Within r2SCAN, Ti3CrC4 (No. 194) is found to have a heat of formation of -0.72 eV per atom.

ThCr2Si2-type SrCo2Si2 was studied in PBEsol, where its bulk modulus B equals 89 GPa.

Within r²SCAN+U, Na2Ni2Mo3O12 (C2/c) is found to have a magnetic moment of 0.00 μB/atom.

Within r2SCAN, Zn2Ti3O8 (No. 2) is found to have a heat of formation of -2.78 eV per atom.

Within HSE06, TlCa5Ge9O24 (Cm) is found to have a magnetic moment of 0.00 μB/atom.

ZrTiNbN4 (No. 10) was studied in r2SCAN, where its D_calc equals 5.73 g cm⁻³, its decomposition energy (negative if stable) equals 141 meV per atom, its cohesive energy (E_coh) equals 6.58 eV per atom and its DOS(E_F) equals 0.22 per eV per atom.

Zr6Pd2Zn (109) (No. 139) was studied in r2SCAN, where its vacuum work function equals 3.94 eV.

Within r2SCAN, NiHf3S6 (Pnma) is found to have a magnetic moment of 0.00 μB/atom.

Within GW (G0W0@r²SCAN), Na2HgTe (Fm-3m) (start: r²SCAN) is found to have a calculated band gap of 1.70 eV.

Within HSE06, HgCdSeS (No. 160) is found to have a calculated smallest direct gap of 0.69 eV.

Within r²SCAN+U, RbBiF4 (R-3m) is found to have a modulus of rigidity of 22 GPa and a modulus of elasticity in tension of 58 GPa.

Within r2SCAN, Zr12Ge5C8 (No. 189) is found to have a modulus of rigidity of 107 GPa and a modulus of elasticity in tension of 263 GPa.

Within r²SCAN+rVV10, SiPSe (No. 52) is found to have a D_calc of 3.29 g cm⁻³, a decomposition energy (negative if stable) of 19 meV per atom and a cohesive energy (E_coh) of 4.01 eV per atom.

Within HSE06 (with r²SCAN's spin-orbit coupling added), Bi2Sc3SbO12 (No. 13) (gap: HSE06, wavelength: 589, thickness: 500) is found to have a calculated SOC-corrected band gap of 2.95 eV and a calculated difference between the minimum direct and fundamental band gaps including spin–orbit coupling of 0.00 eV.

Rb3Al11O18 (No. 164) was studied in r²SCAN+rVV10, where its heat of formation equals -3.12 eV per atom.

Within r2SCAN, LaSc3Se6 (No. 11) is found to have a bulk modulus B of 67 GPa.